Computed values

transition state in the aqueous oxidation of the Ge-H bond of Ge(SiH3)3-H (a cluster model of SiGe) by ClO⁻, 3 further explicit waters, etchant at 1 mol/L, one-step oxidation; at this point: Ge-O forms, H-O forms, Ge-H breaks and O-Cl breaks / ωB97M-V/SMD//B3LYP-D4 / Ge–H(leaving group) Wiberg bond index 0.65 / net atomic charge of the germanium centre from intrinsic atomic orbitals -0.11 e / net atomic charge of the leaving H from IAO population analysis 0.07 e / forming-bond Ge–O Wiberg index 0.12